Calculated properties

According to HSE06 hybrid DFT, the point defect Nb_Zr in monoclinic ZrO2 (charge -1, spin 1, about C1 symmetry, nucleus: O with 3 Zr at 2.13 to 2.24 Å and 1 Nb at 2.21 Å, 2.21 Å from the atom with the most spin) has an oxygen-17 hyperfine interaction tensor eigenvalue closest to zero of 1.44 MHz, a ¹⁷O A-tensor eigenvalue of intermediate magnitude of -3.83 MHz, a principal component of A(¹⁷O) with the largest absolute value of 4.34 MHz and a core-polarisation term of the isotropic ¹⁷O HFCC of 1.01 MHz.
At the HSE06 hybrid DFT level, the (Zr_Al + Zr_Al) complex in alpha-Al2O3 (R-3c, rhombohedral) (charge -1, spin 1/2, about Ci symmetry, nucleus: O with 3 Al at 1.82 to 2.11 Å and 1 Zr at 2.15 Å, 2.15 Å from the atom with the most spin, mean of 2 alike) shows an oxygen-17 hyperfine interaction tensor eigenvalue closest to zero of 1.18 MHz, a ¹⁷O A-tensor eigenvalue of intermediate magnitude of 1.64 MHz, a principal component of A(¹⁷O) with the largest absolute value of -10.4 MHz and a core-polarisation term of the isotropic ¹⁷O HFCC of 2.27 MHz.
According to HSE06 hybrid DFT, the (N_O + S_O) complex in baddeleyite-type HfO2 (charge 0, spin 1/2, on the O site with 4 Hf at a mean 2.20 Å and the O site with 3 Hf at a mean 2.08 Å, about C1 symmetry, nucleus: O with 4 Hf at 2.14 to 2.25 Å, 2.61 Å from the atom with the most spin) (remark: this charge is never the stable one) has an oxygen-17 hyperfine interaction tensor eigenvalue closest to zero of -4.22 MHz, a ¹⁷O A-tensor eigenvalue of intermediate magnitude of -4.48 MHz, a principal component of A(¹⁷O) with the largest absolute value of -16.4 MHz and a core-polarisation term of the isotropic ¹⁷O HFCC of 3.05 MHz.